DFT results

Formula & Case & Theory & Remark & Result \\
\hline
(110) face of molybdenum with a half monolayer of atomic oxygen adsorbed in threefold hollow positions (2×1 periodicity) & reaction MoCl5 → MoCl4* + Cl* at a full inhibitor layer of butanethiol (bound by BuSH → C4H9S* + ½ H2; 5.0 per nm²), 1.82 nm² of surface per supercell & optB88-vdW//r²SCAN+rVV10 & not checked against measurements; includes a rearrangement of the surface & ΔE_r for forming the adsorbed products from the non-interacting reactants -0.65 eV \\
clean Cu(111) surface & reaction [CHO2]* + Ru(tmm)(CO)3 → [CHO2]Ru(tmm)(CO)2* + CO (Ru(tmm)(CO)3 = tricarbonyl(trimethylenemethane)ruthenium) at a full inhibitor layer of HCOOH (bound by HCOOH → CHO2* + ½ H2; 6.7 per nm²), A = 1.48 nm², P = 10 Pa & transition-state theory on optB88-vdW//r²SCAN+rVV10 & not checked against measurements; an unconfirmed saddle; with estimated vibrations & log₁₀ of the net reaction rate per surface site (s⁻¹) at 150 °C, side reactions ignored -13.8; log₁₀ of the net reaction rate per surface site (s⁻¹) at 250 °C, side reactions ignored -11.4; log₁₀ of the net reaction rate per surface site (s⁻¹) at 350 °C, side reactions ignored -9.7 \\